Simulation summary

compound; symmetry; case; method; remark; result
a single Cu adatom on Mo(110) with Pb in a quarter of its top layer; -; -; DFT (PBEsol); "not checked against measurements; the added element's arrangement is assumed"; lowest hopping diffusion barrier 0.763 eV
a-Si3N4 with 4.3 NH2/nm² and 4.3 NH/nm²; -; reaction N-H* + SiMe2Cl2 → N-SiMe2Cl* + HCl (SiMe2Cl2 = dichlorodimethylsilane), 1.16 nm² of surface per supercell; ωB97M-V//r2SCAN+rVV10; "not checked against measurements; its edge-sharing tetrahedra may be unusually reactive; one patch of a glass that a learned potential made; other bonds change too; the adsorbed by-product has given its proton to another atom; the slab has a lower form"; "ΔEr for forming the adsorbed products from the non-interacting reactants -1.31 eV; E_des of the gaseous product 1.00 eV"
aqueous cleavage of the Si-Si bond of SiH3-SiH3 (a cluster model of silicon) by F⁻; -; 3 additional explicit H₂O, etchant at 1 mol L⁻¹, associative reaction path; r2SCAN-D4/SMD//B3LYP-D4; this method missed its lab check; ΔG of the product complex vs. separated reactants (25 °C) -29.7 kJ mol⁻¹
amorphous SiO2 with 4.1×10¹⁴ OH/cm²; -; "reaction [C4H9O3P]H* + MoCl5 → [C4H9O3P]MoCl4* + HCl at a full inhibitor layer of butylphosphonic acid (bound by BuPO3H2 + OH* → PC4H10O3* + H2O; 3.4 per nm²), supercell area 1.45 nm², p_gas = 10 Pa"; transition-state theory on r2SCAN+rVV10; "not checked against measurements; a chelated product may be lower; one patch of a glass that a learned potential made; the slab has a lower form; with estimated vibrations"; "Arrhenius activation energy for desorption of the gaseous product at 400 °C 0.76 eV; log10 of the frequency factor for desorption of the gaseous product in s⁻¹ at 400 °C 16.3; log10(k_des/s⁻¹) of the gaseous product at 400 °C 10.6"
AlN in the flat-layer P6_3/mmc-type hexagonal structure (planarity imposed), 8.33% of cation sites occupied by B; -; in-plane lattice fixed to that of wurtzite (0001) at +3% biaxial strain, one Al44B4N48 special quasirandom structure; r2SCAN+rVV10; -; "cell volume normalised by the number of cation sites 18.82 Å^3; c-to-a ratio 1.387; in-plane film stress, averaged over the two in-plane directions (tensile > 0) -7.9 GPa"
indium gallium zinc oxide (InGaZnO4); No. 10; H–O defect pair (H(i)–O(i)), Ga and Zn ordered in rows, charge -1, C1 but nearly Cs symmetry, local vibrational mode: the 3rd highest of 4 found about its light atoms; DFT (r2SCAN); "its lab check passed, but had no case like this; the defect has a further local mode, which wasn't calculated"; "harm. freq. 811 cm^-1; harmonic LVM frequency with the defect's ¹⁶O replaced by ¹⁸O 804 cm^-1"
clean platinum (111) versus OH-terminated amorphous HfO2 (6.7 OH/nm²); -; "initial uptake of tetrakis(dimethylamido)hafnium after the inhibitor (dimethylamino)trimethylsilane (100 Pa; a layer with a one-molecule gap in each cell wherever it stays), precursor pressure at the surface 10 Pa"; transition-state theory on optB88-vdW//r2SCAN+rVV10 (no better than guessing on published processes); "r2SCAN+rVV10 missed its lab check on sticking probabilities; first steps on ideal surfaces, not a film's selectivity; one patch of a glass that a learned potential made; this approach missed its lab check on selectivity; uptake on HfO2 is rough; uptake on Pt(111) may be too high"; "lg of the substrate-to-substrate uptake rate ratio, Pt(111) divided by HfO2, T = 150 °C 0.0; lg of the substrate-to-substrate uptake rate ratio, Pt(111) divided by HfO2, T = 250 °C 0.1"
a-Ga-Zn-O (cation ratio Ga:Zn = 5:1); -; "O atom (bonded to 3 Ga; 3.89 Å from the defect) at interstitial H (charge +1; as a hydroxyl; nearest metals Ga at 2.3 Å, Ga at 2.4 Å, Zn at 2.4 Å, Ga at 2.7 Å and Ga at 2.8 Å)"; DFT (r2SCAN); "such values missed their lab check; a learned potential made the glass"; "¹⁷O NMR quadrupolar coupling parameter C_Q 6.06 MHz; asymmetry parameter η of the electric field gradient tensor 0.55"
a-InGaZnO (In:Ga:Zn = 5:1:6); -; O atom (bonded to 2 In and 1 Zn at 1.96 to 2.12 Å), pristine structure from quench run 3; DFT (r2SCAN); "such values missed their lab check; a learned potential made the glass"; "¹⁷O NMR quadrupolar coupling parameter C_Q 5.42 MHz; asymmetry parameter η of the electric field gradient tensor 0.18"
aluminium nitride (AlN); -; N antisite on the Al site (NAl), charge +3, spin 1/2, about Cs symmetry, nucleus: N with 3 Al at 1.88 to 1.91 Å, with the most spin; r2SCAN on HSE06 geometries; in a test radical the isotropic part was over 25% off the all-electron value; "a_iso(¹⁴N) 47.1 MHz; axial part b of the ¹⁴N hyperfine interaction (A∥ = a_iso + 2b) 37.4 MHz"
H-for-O substitution at the (010)-plane 180° ferroelectric domain wall in o-phase (Pca2_1) HfO2; -; same tetragonal distortion in both domains, no polar-layer offset, q = +1, defect at nonpolar parent coordinates (0.25, 0.25, 0.25), 4-coordinate O site, 53 Å² of DW per defect, DW motion without O leaving its cation tetrahedron; r2SCAN on r2SCAN+rVV10 geometries; "not checked against measurements; uncorrected for its images' field, which can attract the wall"; "easier-direction activation barrier for a domain-wall step across the defect 0.074 eV; domain-wall step barrier through the defect, harder direction 0.440 eV; overall migration barrier of the domain wall past the defect in the easier direction 0.743 eV; highest overall energy barrier for domain-wall motion past the defect in the harder direction 0.743 eV"
aqueous half-reaction [RuF(OH)(H2O)4]²⁺ + H⁺ + e⁻ ⇌ [RuF(H2O)5]²⁺; -; -; PBE0-D3(BJ)/SMD//B3LYP-D4 with no outer waters; "the same calculation in ωB97M-V/SMD missed its lab check; the method's mean absolute error on like measurements is 0.38 V"; standard redox potential (vs. SHE) 1.28 V